monoclinic C4H4As8 [P2_1/c], at 8 GPa / r2SCAN meta-GGA / unit-cell parameter a: 9.771 Å / b-axis lattice constant: 5.723 Å / c-axis length: 11.38 Å / volumetric mass density: 4.756 g/cm³ / mean nearest-neighbour distance: 1.616 Å / shortest H–neighbor distance in the first coordination shell: 1.084 Å
tetragonal CuPd3Pt2 [P4/mmm] / DFT (PBEsol) / stiffness matrix element C33: 259.0 GPa / stiffness matrix element C44: 93.60 GPa / Hill-averaged Poisson ratio: 0.365 / aggregate compressional wave velocity V_P: 4.561 km s⁻¹ / transverse sound velocity v_t of the polycrystalline aggregate: 2.100 km s⁻¹ / Debye temperature from elastic constants: 291.1 K
NiAs-type titanium monotelluride, at 4.5 GPa / N12 / electronic density of states near the Fermi level (within about 0.2 eV): 0.498 states/eV per atom / average Fermi velocity: 2.313 10⁵ m/s
orthorhombic Zn2AuLaSi [Imm2] / PET-OMAD-S (machine-learned potential) / cell volume per atom: 18.7 A^3/atom
monoclinic CaSi2O5 [C2/c], on the lattice of CaGe2O5 / vdW-DF-cx / calculated direct gap E_g,dir: 3.956 eV
Hf6PtAl2 [P-62m], +0.8% uniaxial strain along [1-100] / WC / calculated band gap E_g: 0.00 eV
cubic SnIr [Pm-3m] / r2SCAN meta-GGA / formation energy from the elements: 0.13 eV per atom
tetragonal Cu2Cr [I4/mmm] / BLYP / electronic density of states near the Fermi level (within about 0.4 eV): 0.581 states/eV per atom / largest on-site spin moment: 3.228 Bohr magnetons